{"compound": "Ta-Nb-W compound Ta5NbW4", "space_group": "P4/mmm, tetragonal", "method": "r²SCAN", "unscreened intraband plasma energy [eV]": 6.97, "smallest principal Drude plasma energy ħω_p [eV]": 5.77, "position of the lowest plasmon resonance [eV]": 23.60, "plasmonic figure of merit −ε′/ε″ at 633 nm": 0.19, "total solar absorptance of an opaque surface [%]": 35, "T_lum (film thickness 10 nm) [%]": 27}
{"compound": "Zr-Pd-Cu-In compound ZrPdCuIn", "space_group": "F-43m, cubic", "method": "r²SCAN", "unscreened intraband plasma energy [eV]": 3.87, "position of the lowest plasmon resonance [eV]": 13.29, "interband threshold energy E_ib [eV]": 0.36, "plasmonic figure of merit −ε′/ε″ at 633 nm": 0.04, "total solar absorptance of an opaque surface [%]": 50, "T_lum (film thickness 10 nm) [%]": 37}
{"compound": "Y-Cu-Al compound Y3Cu2Al", "space_group": "P4/mmm, tetragonal", "method": "r²SCAN", "unscreened intraband plasma energy [eV]": 3.58, "smallest principal Drude plasma energy ħω_p [eV]": 3.10, "position of the lowest plasmon resonance [eV]": 12.52, "plasmonic figure of merit −ε′/ε″ at 633 nm": 0.06, "total solar absorptance of an opaque surface [%]": 45, "T_lum (film thickness 10 nm) [%]": 31}
{"compound": "barium nickel phosphide BaNi6P2", "space_group": "P4/mmm, tetragonal", "method": "r²SCAN", "unscreened intraband plasma energy [eV]": 3.17, "smallest principal Drude plasma energy ħω_p [eV]": 2.15, "position of the lowest plasmon resonance [eV]": 12.74, "plasmonic figure of merit −ε′/ε″ at 633 nm": 0.35, "total solar absorptance of an opaque surface [%]": 40, "T_lum (film thickness 10 nm) [%]": 34}
{"compound": "thorium arsenide ThAs", "space_group": "Pm-3m, cubic", "method": "r²SCAN", "unscreened intraband plasma energy [eV]": 4.20, "position of the lowest plasmon resonance [eV]": 9.61, "total solar absorptance of an opaque surface [%]": 55, "T_lum (film thickness 10 nm) [%]": 31, "mean interband ε″ (800–2500 nm)": 12}
{"compound": "rock-salt TbTe", "method": "r2SCAN+rVV10", "unscreened intraband plasma energy [eV]": 6.04, "position of the lowest plasmon resonance [eV]": 13.96, "plasmonic figure of merit −ε′/ε″ at 633 nm": 0.74, "total solar absorptance of an opaque surface [%]": 41, "T_lum (film thickness 10 nm) [%]": 74, "mean interband ε″ (800–2500 nm)": 2.0}
{"compound": "lanthanum cobalt nitride La2CoN3", "space_group": "Immm, orthorhombic", "method": "r²SCAN", "unscreened intraband plasma energy [eV]": 2.62, "smallest principal Drude plasma energy ħω_p [eV]": 0.71, "position of the lowest plasmon resonance [eV]": 12.02, "total solar absorptance of an opaque surface [%]": 65, "T_lum (film thickness 10 nm) [%]": 51, "hyperbolic window width [eV]": 0.72}
{"compound": "Y-Rh-Pd compound Y6RhPd2", "space_group": "Immm, orthorhombic", "method": "r²SCAN", "unscreened intraband plasma energy [eV]": 1.78, "smallest principal Drude plasma energy ħω_p [eV]": 1.58, "position of the lowest plasmon resonance [eV]": 11.13, "plasmonic figure of merit −ε′/ε″ at 633 nm": 0.08, "total solar absorptance of an opaque surface [%]": 44, "T_lum (film thickness 10 nm) [%]": 25}
{"compound": "platinum zinc germanide Pt12Zn3Ge", "space_group": "P4/mmm, tetragonal", "method": "r²SCAN", "unscreened intraband plasma energy [eV]": 4.54, "smallest principal Drude plasma energy ħω_p [eV]": 3.80, "plasmonic figure of merit −ε′/ε″ at 633 nm": 0.03, "total solar absorptance of an opaque surface [%]": 36, "T_lum (film thickness 10 nm) [%]": 13, "hyperbolic window width [eV]": 0.00}
{"compound": "Ag5 F2 S1", "space_group": "Cm, monoclinic", "method": "r²SCAN", "unscreened intraband plasma energy [eV]": 3.04, "smallest principal Drude plasma energy ħω_p [eV]": 0.95, "total solar absorptance of an opaque surface [%]": 61, "T_lum (film thickness 10 nm) [%]": 51, "hyperbolic window width [eV]": 1.09, "mean interband ε″ (800–2500 nm)": 2.6}
{"compound": "palladium cadmium phosphide Pd5CdP", "space_group": "P4/mmm, tetragonal", "method": "r²SCAN", "unscreened intraband plasma energy [eV]": 4.58, "smallest principal Drude plasma energy ħω_p [eV]": 4.46, "plasmonic figure of merit −ε′/ε″ at 633 nm": 0.22, "total solar absorptance of an opaque surface [%]": 39, "T_lum (film thickness 10 nm) [%]": 22, "hyperbolic window width [eV]": 0.00}
{"compound": "MgTi2Ni2", "space_group": "P4/mbm", "method": "r²SCAN", "unscreened intraband plasma energy [eV]": 3.09, "smallest principal Drude plasma energy ħω_p [eV]": 2.51, "position of the lowest plasmon resonance [eV]": 14.59, "total solar absorptance of an opaque surface [%]": 42, "T_lum (film thickness 10 nm) [%]": 19, "hyperbolic window width [eV]": 0.00}
{"compound": "YCuP", "space_group": "P-6m2", "method": "r²SCAN", "unscreened intraband plasma energy [eV]": 3.94, "smallest principal Drude plasma energy ħω_p [eV]": 3.82, "position of the lowest plasmon resonance [eV]": 0.97, "interband threshold energy E_ib [eV]": 1.28, "extent of the optically clear region above the plasmon energy [eV]": 0.30, "total solar absorptance of an opaque surface [%]": 56}
{"compound": "Nd-Cu-Ag compound NdCu4Ag", "space_group": "F-43m, cubic", "method": "r²SCAN", "unscreened intraband plasma energy [eV]": 3.23, "position of the lowest plasmon resonance [eV]": 10.18, "plasmonic figure of merit −ε′/ε″ at 633 nm": 0.20, "total solar absorptance of an opaque surface [%]": 38, "T_lum (film thickness 10 nm) [%]": 25, "mean interband ε″ (800–2500 nm)": 41}
{"compound": "Pd6GaSb", "space_group": "P4/mmm", "method": "r²SCAN", "unscreened intraband plasma energy [eV]": 2.10, "smallest principal Drude plasma energy ħω_p [eV]": 2.02, "plasmonic figure of merit −ε′/ε″ at 633 nm": 0.13, "total solar absorptance of an opaque surface [%]": 36, "T_lum (film thickness 10 nm) [%]": 13, "hyperbolic window width [eV]": 0.00}
{"compound": "Y2Au3InAl4", "space_group": "P-4m2", "method": "r²SCAN", "unscreened intraband plasma energy [eV]": 5.04, "smallest principal Drude plasma energy ħω_p [eV]": 3.68, "position of the lowest plasmon resonance [eV]": 13.61, "total solar absorptance of an opaque surface [%]": 42, "T_lum (film thickness 10 nm) [%]": 26, "hyperbolic window width [eV]": 0.00}